Simulation summary

Calculations on CoAl15Sb12As4 (R3m) with r²SCAN+rVV10 yield a density of 4.24 g/cm³, an energy above competing phases of 91 meV/atom, a cohesive energy of 3.59 eV/atom and a states at Fermi level of 0.11 per eV per atom.
With DFT (r2SCAN), we obtain for Gd3NbO7 (Cmcm) a density of 7.48 g/cm³, an energy above competing phases of -6 meV/atom and a cohesive energy of 7.03 eV/atom.
Calculations on Mn4Fe3Al (P4mm) with DFT (r2SCAN) yield a density of 6.57 g/cm³, an energy above competing phases of 56 meV/atom, a cohesive energy of 3.86 eV/atom and a states at Fermi level of 0.72 per eV per atom.
With DFT (r2SCAN), we obtain for Nb5Se2S2 (C2/m) a density of 7.02 g/cm³, an energy above competing phases of 17 meV/atom, a cohesive energy of 5.69 eV/atom and a states at Fermi level of 0.51 per eV per atom.
Calculations on HfZn (Pm-3m) with DFT (r2SCAN) yield a density of 11.48 g/cm³, an energy above competing phases of 11 meV/atom, a cohesive energy of 4.15 eV/atom and a states at Fermi level of 0.23 per eV per atom.
Calculations on Zn3BeS4 (R3m) with r²SCAN+rVV10 yield a density of 3.82 g/cm³, an energy above competing phases of 35 meV/atom and a cohesive energy of 3.65 eV/atom.
Calculations on LaCu5Si3 (Cmcm) with DFT (r2SCAN) yield a density of 6.58 g/cm³, an energy above competing phases of 50 meV/atom, a cohesive energy of 4.51 eV/atom and a states at Fermi level of 0.37 per eV per atom.
With DFT (r2SCAN), we obtain for PbPt2O6 (P-31m) a density of 10.42 g/cm³, an energy above competing phases of 59 meV/atom, a cohesive energy of 4.20 eV/atom and a states at Fermi level of 0.16 per eV per atom.
Calculations on PrInTe2 (R-3m) with r²SCAN+rVV10 yield a density of 6.00 g/cm³ and an energy above competing phases of 50 meV/atom.
Calculations on Ti6GaSn (Amm2) (ISPIN = 1) with DFT (r2SCAN) yield a density of 5.76 g/cm³, a cohesive energy of 4.59 eV/atom and a states at Fermi level of 0.822 per eV per atom.
Calculations on Sc3SbTe2 (Immm) with r²SCAN+rVV10 yield a density of 5.62 g/cm³, an energy above competing phases of 42 meV/atom, a cohesive energy of 4.68 eV/atom and a states at Fermi level of 0.62 per eV per atom.
With r²SCAN+rVV10, we obtain for ZnGaSbTe (R3m) a density of 5.63 g/cm³, an energy above competing phases of 25 meV/atom and a cohesive energy of 2.85 eV/atom.